We ran transition-state theory on r²SCAN+rVV10 on the reaction HfCp(NMe2)3 → Hf(C5H5)(NMe2)2* + NMe2* (HfCp(NMe2)3 = (cyclopentadienyl)tris(dimethylamido)hafnium) at a full inhibitor layer of 1-hexyne (bound by BuCCH → C6H9* + ½ H2; 6.3 per nm²) on bare Ru(0001) surface (10 Pa gas pressure, 1.57 nm² cell) (remark: not checked against measurements; a surface atom is drawn up, over an unknown barrier; from a constrained structure, not a true saddle; the final products' energy is unknown; with estimated vibrations) and found that its log10 of the net turnover frequency in s⁻¹ at 150 °C, neglecting competing reactions is -115.1, its log10 of the net turnover frequency in s⁻¹ at 250 °C, neglecting competing reactions is -94.4 and its log10 of the net turnover frequency in s⁻¹ at 350 °C, neglecting competing reactions is -80.3.

When the reaction Mo(CO)5* + H2 → Mo(CO)4(H2)* + CO on amorphous SiO2 (4.1 OH/nm²) after the reaction Mo(CO)6 → Mo(CO)5* + CO (10 Pa gas pressure, 1.45 nm² cell) is calculated with transition-state theory on HSE06-D3(BJ)//r²SCAN+rVV10 (remark: not checked against measurements; a higher saddle may lie on the way; an unconfirmed saddle; from a constrained structure, not a true saddle; one patch of a glass that a learned potential made; the slab has a lower form), the log10 of the net turnover frequency in s⁻¹ at 150 °C, neglecting competing reactions is -9.0, the log10 of the net turnover frequency in s⁻¹ at 250 °C, neglecting competing reactions is -6.5, the log10 of the net turnover frequency in s⁻¹ at 350 °C, neglecting competing reactions is -4.9 and the log10 of the net turnover frequency in s⁻¹ at 450 °C, neglecting competing reactions is -3.7.

When the reaction O-H* + MoO2Cl2 → O-MoO2Cl* + HCl at a full inhibitor layer of acetic acid (bound by AcOH + OH* → C2H3O2* + H2O; 4.5 per nm²), less one molecule per cell, on hydroxylated m-ZrO2(-111) with 4.5 × 10¹⁴ bridging OH/cm² (10 Pa gas pressure, 1.33 nm² cell) is calculated with transition-state theory on r²SCAN+rVV10 (remark: not checked against measurements; with estimated vibrations), the log10 of the net turnover frequency in s⁻¹ at 250 °C, neglecting competing reactions is -0.2, the log10 of the net turnover frequency in s⁻¹ at 400 °C, neglecting competing reactions is 2.8 and the log10 of the net turnover frequency in s⁻¹ at 550 °C, neglecting competing reactions is 3.1.

We ran transition-state theory on r²SCAN+rVV10 on the reaction Si-H* + Mo(MeCp)(CO)2(NO) → Si-Mo(CO)2(NO)* + MeCpH (Mo(MeCp)(CO)2(NO) = dicarbonyl(methylcyclopentadienyl)(nitrosyl)molybdenum) on H-capped silicon (100)-(2×1) surface, one H on each atom of the dimers (10 Pa gas pressure, 1.18 nm² cell) (remark: this method missed its lab check on sticking probabilities; with estimated vibrations) and found that its log10 of the net turnover frequency in s⁻¹ at 150 °C, neglecting competing reactions is -20.3, its log10 of the net turnover frequency in s⁻¹ at 250 °C, neglecting competing reactions is -16.6, its log10 of the net turnover frequency in s⁻¹ at 350 °C, neglecting competing reactions is -14.1 and its log10 of the net turnover frequency in s⁻¹ at 450 °C, neglecting competing reactions is -12.3.

We ran transition-state theory on optB88-vdW//r²SCAN+rVV10 on the reaction Mo(NtBu)2(NMe2)2 → Mo(NtBu)2(NMe2)* + NMe2* (Mo(NtBu)2(NMe2)2 = bis(tert-butylimido)bis(dimethylamido)molybdenum) at a full inhibitor layer of acetylacetone (enol) (bound by Hacac → C5H7O2* + ½ H2; 3.3 per nm²), less one molecule per cell, on bare Mo(110) surface (10 Pa gas pressure, 1.54 nm² cell) (remark: not checked against measurements; a product has no bond to the surface, and might desorb; the product can fall back, so it assumes a further step that takes 1 s; with estimated vibrations) and found that its log10 of the net turnover frequency in s⁻¹ at 150 °C, neglecting competing reactions is -15.2, its log10 of the net turnover frequency in s⁻¹ at 250 °C, neglecting competing reactions is -14.1 and its log10 of the net turnover frequency in s⁻¹ at 350 °C, neglecting competing reactions is -14.7.

We ran transition-state theory on HSE06-D3(BJ)//r²SCAN+rVV10 on the reaction O-[C3H9Si]* + MoCl5 → O-MoCl4* + [C3H9Si]Cl at a full inhibitor layer of (dimethylamino)trimethylsilane (bound by SiMe3(NMe2) + H* → SiC3H9* + C2H7N; 2.0 per nm²), less one molecule per cell, on β-phase Si3N4(0001) covered by 6.0 OH and 6.0 NH per nm² (10 Pa gas pressure, 1.50 nm² cell) (remark: not checked against measurements; an unconfirmed saddle; its electronic state is in doubt; the slab has a lower form; with estimated vibrations) and found that its log10 of the net turnover frequency in s⁻¹ at 250 °C, neglecting competing reactions is -22.7, its log10 of the net turnover frequency in s⁻¹ at 400 °C, neglecting competing reactions is -17.2 and its log10 of the net turnover frequency in s⁻¹ at 550 °C, neglecting competing reactions is -14.1.

We ran transition-state theory on optB88-vdW//r²SCAN+rVV10 on the reaction HfI4 → HfI3* + I* at a full inhibitor layer of pyridine (bound by pyridine → C5H4N* + ½ H2; 4.7 per nm²) on bare Cu(111) (1.48 nm² cell, gas at 10 Pa) (remark: not checked against measurements; the inhibitors move aside, over an unknown barrier; the product can fall back, so it assumes a further step that takes 1 s; with estimated vibrations) and found that its log10 of the net turnover frequency in s⁻¹ at 150 °C, neglecting competing reactions is -18.1, its log10 of the net turnover frequency in s⁻¹ at 250 °C, neglecting competing reactions is -17.2 and its log10 of the net turnover frequency in s⁻¹ at 350 °C, neglecting competing reactions is -16.6.

When the reaction O-[C5H15N2Si]* + MoO2Cl2 → O-MoO2Cl* + [C5H15N2Si]Cl at a full inhibitor layer of tris(dimethylamino)(methyl)silane (bound by SiMe(NMe2)3 + H* → SiC5H15N2* + C2H7N; 1.8 per nm²), less one molecule per cell, on amorphous Al2O3 with 7.2 OH/nm² (10 Pa gas pressure, 1.11 nm² cell) is calculated with transition-state theory on rev-vdW-DF2//r²SCAN+rVV10 (remark: not checked against measurements; an unconfirmed saddle; one patch of a glass that a learned potential made; the slab has a lower form; with estimated vibrations), the log10 of the net turnover frequency in s⁻¹ at 250 °C, neglecting competing reactions is 0.6, the log10 of the net turnover frequency in s⁻¹ at 400 °C, neglecting competing reactions is 0.3 and the log10 of the net turnover frequency in s⁻¹ at 550 °C, neglecting competing reactions is 0.1.

When the reaction O-H* + HfCp2Cl2 → O-Hf(C5H5)2Cl* + HCl (HfCp2Cl2 = dichlorobis(cyclopentadienyl)hafnium) at a full inhibitor layer of (dimethylamino)trimethylsilane (bound by SiMe3(NMe2) + H* → SiC3H9* + C2H7N; 2.5 per nm²) on amorphous HfO2 with 6.7 OH/nm² (10 Pa gas pressure, 1.19 nm² cell) is calculated with transition-state theory on r²SCAN+rVV10 (remark: not checked against measurements; one patch of a glass that a learned potential made; with estimated vibrations), the log10 of the net turnover frequency in s⁻¹ at 150 °C, neglecting competing reactions is -19.9, the log10 of the net turnover frequency in s⁻¹ at 250 °C, neglecting competing reactions is -15.8 and the log10 of the net turnover frequency in s⁻¹ at 350 °C, neglecting competing reactions is -13.1.

We ran transition-state theory on rev-vdW-DF2//r²SCAN+rVV10 on the reaction Ru(C6H6)(chd) → Ru(chd)* + C6H6* (Ru(C6H6)(chd) = (benzene)(1,3-cyclohexadiene)ruthenium) at a full inhibitor layer of bis(dimethylamino)dimethylsilane (bound by SiMe2(NMe2)2 → SiC4H12N* + C2H6N*; 1.1 per nm²) on bare TiN(100) slab (10 Pa gas pressure, 1.78 nm² cell) (remark: not checked against measurements; a by-product's leaving isn't counted; an unconfirmed saddle; its electronic state is in doubt; the product can fall back, so it assumes a further step that takes 1 s; with estimated vibrations) and found that its log10 of the net turnover frequency in s⁻¹ at 150 °C, neglecting competing reactions is -16.2, its log10 of the net turnover frequency in s⁻¹ at 250 °C, neglecting competing reactions is -13.3 and its log10 of the net turnover frequency in s⁻¹ at 350 °C, neglecting competing reactions is -12.2.

When the reaction SiH3(NSi2H6) → SiH3* + NSi2H6* on bare W(110) surface (10 Pa gas pressure, 1.13 nm² cell) is calculated with transition-state theory on rev-vdW-DF2//r²SCAN+rVV10 (remark: this method missed its lab check on sticking probabilities; other bonds change too; the product can fall back, so it assumes a further step that takes 1 s; with estimated vibrations), the log10 of the net turnover frequency in s⁻¹ at 150 °C, neglecting competing reactions is -5.4, the log10 of the net turnover frequency in s⁻¹ at 250 °C, neglecting competing reactions is -4.4, the log10 of the net turnover frequency in s⁻¹ at 350 °C, neglecting competing reactions is -3.7 and the log10 of the net turnover frequency in s⁻¹ at 450 °C, neglecting competing reactions is -3.3.

We ran transition-state theory on optB88-vdW//r²SCAN+rVV10 on the reaction O-H* + Ru(tmm)(CO)3 → O-Ru(CO)3(tmm·H)* (Ru(tmm)(CO)3 = tricarbonyl(trimethylenemethane)ruthenium) at a full inhibitor layer of aniline (bound by aniline + OH* → C6H6N* + H2O; 2.7 per nm²), less one molecule per cell, on amorphous TiO2 with 4.1 OH per nm² (1.46 nm² cell, gas at 10 Pa) (remark: not checked against measurements; an unconfirmed saddle; one patch of a glass that a learned potential made; the product can fall back, so it assumes a further step that takes 1 s; with estimated vibrations) and found that its log10 of the net turnover frequency in s⁻¹ at 150 °C, neglecting competing reactions is -2.4, its log10 of the net turnover frequency in s⁻¹ at 250 °C, neglecting competing reactions is -4.0 and its log10 of the net turnover frequency in s⁻¹ at 350 °C, neglecting competing reactions is -5.5.

We ran transition-state theory on r²SCAN+rVV10 on the reaction H2 → H* + H* (with one H going to the surface's N) on bare cubic TaN(100), distorted (10 Pa gas pressure, 1.54 nm² cell) (remark: this method missed its lab check on barriers; a structure isn't fully relaxed; the ideal slab's distortion is peculiar to this cell; the product can fall back, so it assumes a further step that takes 1 s; with estimated vibrations) and found that its log10 of the net turnover frequency in s⁻¹ at 150 °C, neglecting competing reactions is -5.0, its log10 of the net turnover frequency in s⁻¹ at 250 °C, neglecting competing reactions is -6.0, its log10 of the net turnover frequency in s⁻¹ at 350 °C, neglecting competing reactions is -6.8 and its log10 of the net turnover frequency in s⁻¹ at 450 °C, neglecting competing reactions is -7.3.

When the reaction Ru(tmm)(CO)3 → Ru(tmm)(CO)2* + CO (Ru(tmm)(CO)3 = tricarbonyl(trimethylenemethane)ruthenium) at a full inhibitor layer of trimethoxy(propyl)silane (bound by Si(nPr)(OMe)3 + H* → SiC5H13O2* + CH4O; 2.0 per nm²) on amorphous WO3 surface bearing 4.1 OH groups per square nanometer, a model of the native oxide on W metal (10 Pa gas pressure, 1.46 nm² cell) is calculated with transition-state theory on r²SCAN+rVV10 (remark: not checked against measurements; an unconfirmed saddle; one patch of a glass that a learned potential made; with estimated vibrations), the log10 of the net turnover frequency in s⁻¹ at 150 °C, neglecting competing reactions is -19.3, the log10 of the net turnover frequency in s⁻¹ at 250 °C, neglecting competing reactions is -15.7 and the log10 of the net turnover frequency in s⁻¹ at 350 °C, neglecting competing reactions is -13.3.

When the reaction OH* + Hacac → acac* + H2O (Hacac = acetylacetone (enol)) on amorphous Ta2O5 with 4.7 OH/nm² (10 Pa gas pressure, 1.27 nm² cell) is calculated with transition-state theory on rev-vdW-DF2//r²SCAN+rVV10 (remark: this method missed its lab check on sticking probabilities; one patch of a glass that a learned potential made; the slab has a lower form), the log10 of the net turnover frequency in s⁻¹ at 150 °C, neglecting competing reactions is 4.4, the log10 of the net turnover frequency in s⁻¹ at 250 °C, neglecting competing reactions is 4.4, the log10 of the net turnover frequency in s⁻¹ at 350 °C, neglecting competing reactions is 4.2 and the log10 of the net turnover frequency in s⁻¹ at 450 °C, neglecting competing reactions is 3.8.

When the reaction [C4H9S]* + MoO2Cl2 → Cl* + [C4H9S]MoO2Cl at a full inhibitor layer of butanethiol (bound by BuSH + OH* → C4H9S* + H2O; 5.2 per nm²) on amorphous InGaZnO4 with 6.9 OH/nm² (10 Pa gas pressure, 1.16 nm² cell) is calculated with transition-state theory on rev-vdW-DF2//r²SCAN+rVV10 (remark: not checked against measurements; from a constrained structure, not a true saddle; one patch of a glass that a learned potential made; the slab has a lower form; the top may be a constrained point on the way into the layer; with estimated vibrations), the log10 of the net turnover frequency in s⁻¹ at 250 °C, neglecting competing reactions is -2.8, the log10 of the net turnover frequency in s⁻¹ at 400 °C, neglecting competing reactions is -2.3 and the log10 of the net turnover frequency in s⁻¹ at 550 °C, neglecting competing reactions is -1.9.